Calculated properties

We ran HSE06 hybrid DFT on the (11-20) face of rhombohedral ZnNiIrBa (R3m) (4.3 Å film) and found that its N(E) within ~0.2 eV of E<sub>F</sub> is 0.432 states/eV per atom.
We ran HSE12s on the (101) surface of Ti4VGe3 (I4/mcm) (4.4 Å film) and found that its electron work function is 3.89 eV.
When a Pd atom occupying an Ag lattice site (PdAg) in tetragonal AgY<sub>4</sub>La (P4/mmm) (1 in 4) is calculated with PET-OMat-S (machine-learned potential), the substitution energy is -0.93 eV.
When a neutral missing Li atom (VLi) in monoclinic FeMgLiO<sub>3</sub> (C2) (36-atom cell) is calculated with r²SCAN+rVV10, the total spin magnetic moment of the cell is 1 μB and the maximum local spin moment is 3.971 μB.
We ran r²SCAN+SOC on an As atom occupying a Sn lattice site (AsSn) (8-fold site) in orthorhombic Sn<sub>3</sub>AgRh<sub>4</sub>La<sub>2</sub> (C222) (1 in 9) (remark: doubtful: it includes the strain energy of another functional's geometry) and found that its substitution energy is -0.44 eV.
When rhombohedral Ni<sub>3</sub>PdCo (R3m) is calculated with MACE-MPA-0 (machine-learned potential), the polycrystalline shear modulus in the Voigt-Reuss-Hill approximation is 90.66 GPa, the Young's modulus (Voigt–Reuss–Hill average) is 236.2 GPa, the second-order elastic constant C<sub>11</sub> is 341.3 GPa, the second-order elastic constant C<sub>12</sub> is 149.4 GPa, the second-order elastic constant C<sub>13</sub> is 114.3 GPa and the second-order elastic constant C<sub>33</sub> is 355.1 GPa.
In experiments on undoped Cu2ZnGeS4 (stannite, I-42m), the band gap is 2.25 eV (300 K, direct). We ran BEEF-vdW on a Si atom occupying a Ge lattice site (SiGe) in stannite copper zinc germanium sulfide (I-42m) (1 in 5) and found that its calculated widest gap in the density of states around E<sub>F</sub> is 0.489 eV and its calculated energy separation between the highest filled and lowest empty states is 0.489 eV.
We ran DFT (PBEsol) on a Hg atom occupying a Zn lattice site (HgZn) in monoclinic Ga<sub>2</sub>ZnTi<sub>5</sub> (C2/m) (1 in 4) and found that its substitution energy is 0.01 eV.